Calculated properties

Crystal & Symmetry & Method & Surface energy weighted by Wulff facet area fractions [J/m²] & Surface area fraction of the dominant form on the equilibrium crystal shape [%] & Equilibrium crystal shape (ECS) flatness & Degree of elongation of the equilibrium particle shape & Sphericity (Wulff construction) & Energy of formation of a 5 nm nanocrystal [eV per atom] \\
\hline
AuCdIn & No. 166 & r²SCAN & 0.72 & 21 & 1.02 & 1 & 0.96 & -0.137 \\